First-principles data

## bare Si0.5Ge0.5(100), with buckled dimers (p(2×2)) versus amorphous SiO2 with 4.1 OH per nm², initial uptake of PH3 with no inhibitor, at 10 Pa precursor
transition-state theory on r2SCAN+rVV10 (no better than guessing on published processes) results
remark: this method missed its lab check on sticking probabilities; first steps on ideal surfaces, not a film's selectivity; one patch of a glass that a learned potential made; the limits are for a further step that takes 1 s or no time; the slab has a lower form; this approach missed its lab check on selectivity; uptake on bare SiGe may be too low
lower-bound Δlog₁₀(uptake rate) at 400 °C (bare SiGe minus SiO2): 13.9
lower-bound Δlog₁₀(uptake rate) at 500 °C (bare SiGe minus SiO2): 10.4
lower-bound Δlog₁₀(uptake rate) at 600 °C (bare SiGe minus SiO2): 7.7
upper limit of log10 uptake-rate selectivity for bare SiGe over SiO2 at 400 °C: 21.5
upper limit of log10 uptake-rate selectivity for bare SiGe over SiO2 at 500 °C: 19.8
upper limit of log10 uptake-rate selectivity for bare SiGe over SiO2 at 600 °C: 17.9